First-principles data

Crystal	Theory	Remark	Δ_rE for separately adsorbed species [eV]
dissociation of adsorbed SiH2I2 into adsorbed SiHI2 and an adsorbed H atom on Si-terminated IrSi(011) (axes b < a < c)	optB88-vdW//rev-vdW-DF2	not checked against measurements	-1.51
decomposition of adsorbed Mo(HBr)(NH2)Br3 to adsorbed Mo(NH2)Br3 and HBr over the Mo/N-terminated (001) surface of β-Mo2N	optB88-vdW//rev-vdW-DF2	this method puts whole depositions too far uphill	-0.17
the reaction Zn(C2H5)* + MoF6* → Zn(C2H5)F* + MoF5* on Mo(110)	RPBE//rev-vdW-DF2	this method puts whole depositions too far uphill; an adsorbed state has a lower form, perhaps behind a barrier	-0.72
the reaction Al(CH3)3I* → Al(CH3)2I* + CH3* on Cu(111)	optB88-vdW//rev-vdW-DF2	this method puts whole depositions too far uphill; an adsorbate has partly split	-0.19